transition-state theory on optB88-vdW//r2SCAN+rVV10 run on TiN(111) covered by a complete O layer continuing the N sublattice, with H on one third of the O atoms, reaction O-H* + RuCpEt(CO)2 → O-RuEt(CO)2* + CpH (RuCpEt(CO)2 = dicarbonyl(cyclopentadienyl)(ethyl)ruthenium), in-plane cell area 0.93 nm², pressure of the gas 10 Pa (remark: r2SCAN+rVV10 missed its lab check on sticking probabilities; from a constrained structure, not a true saddle; with estimated vibrations) finished: log10 of the net rate per site in s⁻¹, ignoring competing reactions (150 °C) = -8.9, log10 of the net rate per site in s⁻¹, ignoring competing reactions (250 °C) = -7.7, log10 of the net rate per site in s⁻¹, ignoring competing reactions (350 °C) = -6.9, log10 of the net rate per site in s⁻¹, ignoring competing reactions (450 °C) = -6.2
transition-state theory on optB88-vdW//r2SCAN+rVV10 run on OH-covered Cu2O(100) (5.6 bridging OH per nm²), a model for native Cu oxide, reaction Hacac → acac* + H* (by O-H scission; Hacac = acetylacetone (enol)), in-plane cell area 1.43 nm², pressure of the gas 10 Pa (remark: r2SCAN+rVV10 missed its lab check on sticking probabilities; the product can fall back, so it assumes a further step that takes 1 s; with estimated vibrations) finished: log10 of the net rate per site in s⁻¹, ignoring competing reactions (150 °C) = -3.2, log10 of the net rate per site in s⁻¹, ignoring competing reactions (250 °C) = -5.2, log10 of the net rate per site in s⁻¹, ignoring competing reactions (350 °C) = -6.5, log10 of the net rate per site in s⁻¹, ignoring competing reactions (450 °C) = -7.5
transition-state theory on optB88-vdW//r2SCAN+rVV10 run on bare Ru(0001) slab, reaction Ru(EtCp)(dmpd) → C14H19Ru* + H* (by C-H scission; Ru(EtCp)(dmpd) = (2,4-dimethylpentadienyl)(ethylcyclopentadienyl)ruthenium) at a full inhibitor layer of butanethiol (bound by BuSH → C4H9S* + ½ H2; 5.7 per nm²), in-plane cell area 1.57 nm², pressure of the gas 10 Pa (remark: not checked against measurements; a surface atom is drawn up, over an unknown barrier; from a constrained structure, not a true saddle; the final products' energy is unknown; with estimated vibrations) finished: log10 of the net rate per site in s⁻¹, ignoring competing reactions (150 °C) = -53.0, log10 of the net rate per site in s⁻¹, ignoring competing reactions (250 °C) = -43.1, log10 of the net rate per site in s⁻¹, ignoring competing reactions (350 °C) = -36.3
transition-state theory on rev-vdW-DF2//r2SCAN+rVV10 run on methylated amorphous SiO2 with 2.8 Si-CH3/nm² and 1.4 OH/nm² (model of SiOCH), reaction O-H* + SiMe3(NHSiMe3) → O-SiMe3* + SiMe3(NH2) (SiMe3(NHSiMe3) = hexamethyldisilazane), in-plane cell area 1.45 nm², pressure of the gas 10 Pa (remark: this method missed its lab check on sticking probabilities; one patch of a glass that a learned potential made; the slab may have a lower form) finished: log10 of the net rate per site in s⁻¹, ignoring competing reactions (150 °C) = -2.1, log10 of the net rate per site in s⁻¹, ignoring competing reactions (250 °C) = -2.3, log10 of the net rate per site in s⁻¹, ignoring competing reactions (350 °C) = -2.5, log10 of the net rate per site in s⁻¹, ignoring competing reactions (450 °C) = -2.6
transition-state theory on ωB97M-V//r2SCAN+rVV10 run on OH-terminated amorphous HfO2 (6.7 OH nm⁻²), reaction O-H* + HfCp(NMe2)3 → O-Hf(C5H5)(NMe2)2* + HNMe2 (HfCp(NMe2)3 = (cyclopentadienyl)tris(dimethylamido)hafnium) at a full inhibitor layer of butylamine (bound by BuNH2 + OH* → C4H10N* + H2O; 4.2 per nm²), in-plane cell area 1.19 nm², pressure of the gas 10 Pa (remark: not checked against measurements; a higher saddle may lie on the way; a spectator ligand has slipped on or left its metal; a surface atom is drawn up, over an unknown barrier; from a constrained structure, not a true saddle; one patch of a glass that a learned potential made; the separated products may be too high; the true top may be higher; with estimated vibrations) finished: log10 of the net rate per site in s⁻¹, ignoring competing reactions (150 °C) = -33.3, log10 of the net rate per site in s⁻¹, ignoring competing reactions (250 °C) = -28.3, log10 of the net rate per site in s⁻¹, ignoring competing reactions (350 °C) = -24.9
transition-state theory on rev-vdW-DF2//r2SCAN+rVV10 run on amorphous Al2O3 with 7.2 OH per nm², reaction [C2H3O2]* + Hf(NMe2)4 → NMe2* + [C2H3O2]Hf(NMe2)3* (Hf(NMe2)4 = tetrakis(dimethylamido)hafnium) at a full inhibitor layer of acetic acid (bound by AcOH + OH* → C2H3O2* + H2O; 5.4 per nm²), less one molecule per cell,, 1.11 nm² cell, gas at 10 Pa (remark: not checked against measurements; in the adsorbed product the ligand only bridges to the surface; one patch of a glass that a learned potential made; the product can fall back, so it assumes a further step that takes 1 s; the reference layer relaxed to a lower form; the slab has a lower form; with estimated vibrations) finished: log10 of the net rate per site in s⁻¹, ignoring competing reactions (150 °C) = -18.3, log10 of the net rate per site in s⁻¹, ignoring competing reactions (250 °C) = -16.0, log10 of the net rate per site in s⁻¹, ignoring competing reactions (350 °C) = -15.6
transition-state theory on optB88-vdW//r2SCAN+rVV10 run on bare Mo(110), reaction MoO2Br2 → MoO2Br* + Br* at a full inhibitor layer of acetic acid (bound by AcOH → C2H3O* + O* + ½ H2; 3.9 per nm²), 1.54 nm² cell, gas at 10 Pa (remark: not checked against measurements; an unconfirmed saddle; the product can fall back, so it assumes a further step that takes 1 s; with estimated vibrations) finished: log10 of the net rate per site in s⁻¹, ignoring competing reactions (250 °C) = 1.3, log10 of the net rate per site in s⁻¹, ignoring competing reactions (400 °C) = 0.3, log10 of the net rate per site in s⁻¹, ignoring competing reactions (550 °C) = -2.3
transition-state theory on ωB97M-V//r2SCAN+rVV10 run on NH2/NH-terminated amorphous Si3N4 (4.3 NH2/nm², 4.3 NH/nm²), reaction [C2H3O2]* + Ru(dmpd)2 → dmpd* + [C2H3O2]Ru(dmpd) (Ru(dmpd)2 = bis(2,4-dimethylpentadienyl)ruthenium) at a full inhibitor layer of acetic acid (bound by AcOH + NH2* → C2H3O2* + NH3; 4.3 per nm²), less one molecule per cell,, in-plane cell area 1.16 nm², pressure of the gas 10 Pa (remark: not checked against measurements; from a constrained structure, not a true saddle; its edge-sharing tetrahedra may be unusually reactive; one patch of a glass that a learned potential made; the final products' energy is unknown; the slab has a lower form; with estimated vibrations) finished: log10 of the net rate per site in s⁻¹, ignoring competing reactions (150 °C) = -45.7, log10 of the net rate per site in s⁻¹, ignoring competing reactions (250 °C) = -37.4, log10 of the net rate per site in s⁻¹, ignoring competing reactions (350 °C) = -31.7
transition-state theory on rev-vdW-DF2//r2SCAN+rVV10 run on bare Pt(111), reaction MoO2Cl2 → MoO2Cl* + Cl* at a full inhibitor layer of trimethoxy(propyl)silane (bound by Si(nPr)(OMe)3 → SiC6H15O3* + ½ H2; 1.8 per nm²), 1.67 nm² cell, gas at 10 Pa (remark: not checked against measurements; from a constrained structure, not a true saddle; the product can fall back, so it assumes a further step that takes 1 s; the top may be a constrained point on the way into the layer; with estimated vibrations) finished: log10 of the net rate per site in s⁻¹, ignoring competing reactions (250 °C) = -5.1, log10 of the net rate per site in s⁻¹, ignoring competing reactions (400 °C) = -6.8, log10 of the net rate per site in s⁻¹, ignoring competing reactions (550 °C) = -7.9
transition-state theory on HSE06-D3(BJ)//r2SCAN+rVV10 run on H-terminated Si(110) (one H per top-layer Si atom), reaction Si-H* + Si2H6 → Si-SiH3* + SiH4, in-plane cell area 1.25 nm², pressure of the gas 10 Pa (remark: r2SCAN+rVV10 missed its lab check on sticking probabilities) finished: log10 of the net rate per site in s⁻¹, ignoring competing reactions (150 °C) = -23.1, log10 of the net rate per site in s⁻¹, ignoring competing reactions (250 °C) = -18.5, log10 of the net rate per site in s⁻¹, ignoring competing reactions (350 °C) = -15.4, log10 of the net rate per site in s⁻¹, ignoring competing reactions (450 °C) = -13.1
transition-state theory on optB88-vdW//r2SCAN+rVV10 run on bare W(110) slab, reaction AlMe3 → C3H8Al* + H* (by C-H scission; AlMe3 = trimethylaluminium) at a full inhibitor layer of (dimethylamino)trimethylsilane (bound by SiMe3(NMe2) → SiC5H14N* + ½ H2; 2.0 per nm²), in-plane cell area 1.48 nm², pressure of the gas 10 Pa (remark: not checked against measurements; from a constrained structure, not a true saddle; other bonds change too; the top may be a constrained point on the way into the layer; with estimated vibrations) finished: log10 of the net rate per site in s⁻¹, ignoring competing reactions (150 °C) = 2.9, log10 of the net rate per site in s⁻¹, ignoring competing reactions (250 °C) = 2.4, log10 of the net rate per site in s⁻¹, ignoring competing reactions (350 °C) = 2.1
transition-state theory on rev-vdW-DF2//r2SCAN+rVV10 run on OH-terminated amorphous Ta2O5 (4.7 OH nm⁻²), reaction O-H* + Ru(tmm)(CO)3 → O-Ru(CO)3(tmm·H)* (Ru(tmm)(CO)3 = tricarbonyl(trimethylenemethane)ruthenium) at a full inhibitor layer of aniline (bound by aniline + OH* → C6H6N* + H2O; 3.9 per nm²), less one molecule per cell,, in-plane cell area 1.27 nm², pressure of the gas 10 Pa (remark: not checked against measurements; one patch of a glass that a learned potential made; the product can fall back, so it assumes a further step that takes 1 s; the slab has a lower form; with estimated vibrations) finished: log10 of the net rate per site in s⁻¹, ignoring competing reactions (150 °C) = -11.5, log10 of the net rate per site in s⁻¹, ignoring competing reactions (250 °C) = -12.1, log10 of the net rate per site in s⁻¹, ignoring competing reactions (350 °C) = -12.4
transition-state theory on optB88-vdW//r2SCAN+rVV10 run on a-MoO3 with 4.1 OH/nm² (Mo native oxide model), reaction [C4H9O3P]H* + HfCl4 → [C4H9O3P]HfCl3* + HCl at a full inhibitor layer of butylphosphonic acid (bound by BuPO3H2 + OH* → PC4H10O3* + H2O; 3.4 per nm²), in-plane cell area 1.46 nm², pressure of the gas 10 Pa (remark: not checked against measurements; a chelated product may be lower; a structure isn't fully relaxed; from a constrained structure, not a true saddle; one patch of a glass that a learned potential made; with estimated vibrations) finished: log10 of the net rate per site in s⁻¹, ignoring competing reactions (150 °C) = 4.2, log10 of the net rate per site in s⁻¹, ignoring competing reactions (250 °C) = 4.1, log10 of the net rate per site in s⁻¹, ignoring competing reactions (350 °C) = 4.1
transition-state theory on optB88-vdW//r2SCAN+rVV10 run on bare Cu(111) slab, reaction Ta(NMe2)5 → C10H29N5Ta* + H* (by C-H scission; Ta(NMe2)5 = pentakis(dimethylamido)tantalum) at a full inhibitor layer of acetylacetone (enol) (bound by Hacac → C5H7O2* + ½ H2; 2.7 per nm²), less one molecule per cell,, in-plane cell area 1.48 nm², pressure of the gas 10 Pa (remark: not checked against measurements; a product has no bond to the surface, and might desorb; an unconfirmed saddle; assumes that the H is carried off; the inhibitors move aside, over an unknown barrier; with estimated vibrations) finished: log10 of the net rate per site in s⁻¹, ignoring competing reactions (150 °C) = 4.1, log10 of the net rate per site in s⁻¹, ignoring competing reactions (250 °C) = 3.9, log10 of the net rate per site in s⁻¹, ignoring competing reactions (350 °C) = 3.4
transition-state theory on optB88-vdW//r2SCAN+rVV10 run on amorphous TiO2 with 4.1 OH per nm², reaction Ru(tmm)(CO)3 → Ru(tmm)(CO)2* + CO (Ru(tmm)(CO)3 = tricarbonyl(trimethylenemethane)ruthenium) at a full inhibitor layer of butanethiol (bound by BuSH + OH* → C4H9S* + H2O; 2.7 per nm²), 1.46 nm² cell, gas at 10 Pa (remark: not checked against measurements; one patch of a glass that a learned potential made; with estimated vibrations) finished: log10 of the net rate per site in s⁻¹, ignoring competing reactions (150 °C) = -14.4, log10 of the net rate per site in s⁻¹, ignoring competing reactions (250 °C) = -11.9, log10 of the net rate per site in s⁻¹, ignoring competing reactions (350 °C) = -10.1